Compound; Symmetry; Theory; Plasma frequency [eV]; Rms Fermi velocity [×10⁵ m/s]; Resistivity times mean free path [×10⁻¹⁶ Ω m²]; Lowest plasma frequency [eV]; Highest plasma frequency [eV]; Resistivity times mean free path along best axis [×10⁻¹⁶ Ω m²]
LaIrSb; P-62m; r2SCAN meta-GGA; 2.03; 2.17; 31.9; 1.72; 2.54; 21.7